crystal & symmetry & case & theory & remark & result \\
\hline
tantalum disulphide & - & 2D sheet, +3% biaxial strain in its plane & PBEsol & - & density of states within about 0.2 eV of the Fermi energy 0.561 states/eV per atom; E$_{strain}$ 20.35 meV atom⁻¹; average in-plane stress (tensile positive) 3.251 N/m \\
Ba$_2$TiNbO$_6$ (barium titanium niobium oxide) & P4/mmm & +1% biaxial strain in the (001) plane & optB88-vdW & - & density of states within about 0.2 eV of the Fermi energy 0.225 states/eV per atom; E$_{strain}$ 2.553 meV atom⁻¹; mean biaxial stress (tension positive) 3.353 GPa \\
MnCoNiPb intermetallic & F$\bar{4}$3m & - & rVV10 & - & density of states within about 0.2 eV of the Fermi energy 0.846 states/eV per atom; mean magnitude of the group velocity on the Fermi surface 3.121 10⁵ m/s; spin polarization near the Fermi level -42.29 %; maximum local spin moment 3.503 μ_B \\
Ta2SSe3 & P3m1 & - & r2SCAN & - & density of states within about 0.2 eV of the Fermi energy 0.733 states/eV per atom \\
V3S4Se2 & P-3m1 & +0.5% uniaxial strain along [11-20] & PBE+D3(BJ) & doubtful & density of states within about 0.2 eV of the Fermi energy 0.654 states/eV per atom \\
Zn$_5$Ge (zinc germanide) & R32 & - & PBEsol & - & density of states within about 0.2 eV of the Fermi energy 0.225 states/eV per atom \\
InGeSbTe$_4$ & I$\bar{4}$m2 & - & PBEsol & - & density of states within about 0.2 eV of the Fermi energy 0.390 states/eV per atom \\
TiSbSe$_2$Te$_2$ & Pm & - & PBE & - & density of states within about 0.2 eV of the Fermi energy 0.375 states/eV per atom \\
CrSi & P213 & +1.5% uniaxial strain along [111], other dimensions held & PBEsol & - & density of states within about 0.2 eV of the Fermi energy 1.075 states/eV per atom; E$_{strain}$ 3.105 meV atom⁻¹; applied uniaxial stress (σ > 0 for tension) 5.696 GPa \\
Li$_2$GdIn intermetallic & Fm$\bar{3}$m & - & SCAN & doubtful: the average over energy may be far from the value at the Fermi level itself, and can even change the other way & density of states within about 0.2 eV of the Fermi energy 0.208 states/eV per atom; mean magnitude of the group velocity on the Fermi surface 4.959 10⁵ m/s; spin polarization near the Fermi level 15.71 % \\
L12 AuCu$_3$ & Pm$\bar{3}$m & - & PBEsol & - & density of states within about 0.2 eV of the Fermi energy 0.281 states/eV per atom; mean magnitude of the group velocity on the Fermi surface 8.247 10⁵ m/s \\
SnReS4 & P-6m2 & at 1 GPa & r2SCAN+rVV10 & - & density of states within about 0.2 eV of the Fermi energy 0.334 states/eV per atom \\
ZnSnS$_2$ (zinc tin sulfide) & P4mm & - & MS2 & doubtful & density of states within about 0.2 eV of the Fermi energy 0.134 states/eV per atom \\
CdI2-type vanadium(IV) telluride & - & +2% uniaxial strain along [0001] & LDA & - & density of states within about 0.2 eV of the Fermi energy 0.751 states/eV per atom; mean magnitude of the group velocity on the Fermi surface 3.034 10⁵ m/s; spin polarization near the Fermi level -0.45 %; maximum local spin moment 0.672 μ_B; E$_{strain}$ 0.901 meV atom⁻¹; applied uniaxial stress (σ > 0 for tension) 0.464 GPa \\
monteponite (cadmium monoxide) & - & - & PBE & - & density of states within about 0.2 eV of the Fermi energy 0.045 states/eV per atom; isotropic shear modulus μ (Hill approximation) 44.98 GPa; Young's modulus (Voigt–Reuss–Hill average) 120.7 GPa; C11 183.9 GPa; C12 98.25 GPa; C44 46.49 GPa \\
Ni3Ag & Cmmm & - & PBE & - & density of states within about 0.2 eV of the Fermi energy 1.442 states/eV per atom; mean magnitude of the group velocity on the Fermi surface 2.228 10⁵ m/s; spin polarization near the Fermi level -73.88 %; maximum local spin moment 0.588 μ_B \\
Ti$_3$IrSi$_4$ (titanium iridium silicide) & Pm & +1.6% biaxial strain in the (001) plane & r2SCAN+rVV10 & - & density of states within about 0.2 eV of the Fermi energy 0.474 states/eV per atom \\
ScBP$_2$ & P$\bar{3}$m1 & +1.5% uniaxial strain along [0001] & PBE+D3(BJ) & - & density of states within about 0.2 eV of the Fermi energy 0.480 states/eV per atom; E$_{strain}$ 2.557 meV atom⁻¹; applied uniaxial stress (σ > 0 for tension) 3.726 GPa \\
AgAl$_3$ intermetallic & P4/mmm & - & PBE & - & density of states within about 0.2 eV of the Fermi energy 0.365 states/eV per atom \\
NaMgNdHg & F-43m & +2% uniaxial strain along [001] & r2SCAN & not the ground state & density of states within about 0.2 eV of the Fermi energy 1.846 states/eV per atom; mean magnitude of the group velocity on the Fermi surface 1.683 10⁵ m/s; spin polarization near the Fermi level 49.70 %; maximum local spin moment 3.287 μ_B; E$_{strain}$ 0.136 meV atom⁻¹; applied uniaxial stress (σ > 0 for tension) 0.146 GPa \\
Y4PSe3 & Pm-3m & - & PBE & - & density of states within about 0.2 eV of the Fermi energy 0.400 states/eV per atom; isotropic shear modulus μ (Hill approximation) 44.09 GPa; Young's modulus (Voigt–Reuss–Hill average) 112.2 GPa; C11 197.2 GPa; C12 24.67 GPa; C44 27.14 GPa \\
NbMoSe$_4$ (niobium molybdenum selenide) & - & 2D sheet & r2SCAN & - & density of states within about 0.2 eV of the Fermi energy 0.569 states/eV per atom \\
ZrNb$_2$PdSi$_4$ (zirconium niobium palladium silicide) & Pm & - & PBEsol & - & density of states within about 0.2 eV of the Fermi energy 0.450 states/eV per atom \\
γ-titanium monohydride & P4$_2$/mmc & +2.4% biaxial strain in the (001) plane, other dimensions held & PBEsol & - & density of states within about 0.2 eV of the Fermi energy 0.599 states/eV per atom; mean magnitude of the group velocity on the Fermi surface 2.395 10⁵ m/s; E$_{strain}$ 9.272 meV atom⁻¹; mean biaxial stress (tension positive) 6.310 GPa \\
ordered Hf$_{0.5}$Ti$_{0.5}$Si$_2$ & Amm2 & - & PBE & doubtful: the average over energy may be far from the value at the Fermi level itself, and can even change the other way & density of states within about 0.2 eV of the Fermi energy 0.239 states/eV per atom \\
ordered TiSi$_{0.5}$Ge$_{0.5}$ & Pmmm & +2.4% biaxial strain in the (100) plane, other dimensions held & PBE & - & density of states within about 0.2 eV of the Fermi energy 0.652 states/eV per atom; E$_{strain}$ 14.09 meV atom⁻¹; mean biaxial stress (tension positive) 5.718 GPa \\
WReS2Te2 & P-6m2 & - & rev-vdW-DF2 & - & density of states within about 0.2 eV of the Fermi energy 0.435 states/eV per atom \\
AlTiBi$_2$O$_6$ & P4/mmm, No. 123 & at p = 3 GPa & PBEsol & - & density of states within about 0.2 eV of the Fermi energy 0.274 states/eV per atom \\
AsSb$_3$ & Cm & +0.5% biaxial strain in the (100) plane & LDA & doubtful & density of states within about 0.2 eV of the Fermi energy 0.130 states/eV per atom \\
RuPdSi$_4$ (ruthenium palladium silicide) & R$\bar{3}$m & on the lattice of RuCoSi4 & PBEsol & - & density of states within about 0.2 eV of the Fermi energy 0.338 states/eV per atom \\
PbSi$_5$ (lead silicide) & P3m1 & +2.4% uniaxial strain along [0001], other dimensions held & PBE & - & density of states within about 0.2 eV of the Fermi energy 0.168 states/eV per atom \\
TaWS$_4$ (tantalum tungsten sulfide) & P$\bar{6}$m2 & -1% biaxial strain in the (0001) plane & LDA & - & density of states within about 0.2 eV of the Fermi energy 0.388 states/eV per atom \\